Simulation summary

At the TASK level, the (11-20) surface of WMoAl2N4 [P3m1] (4.5 Å film) shows a calculated energy band gap of 0.2 eV.
According to r2SCAN meta-GGA, a (110)-oriented surface of NbRu5Si4 [No. 123] (film 4.1 angstroms in thickness) has a calculated energy band gap of 0.0 eV.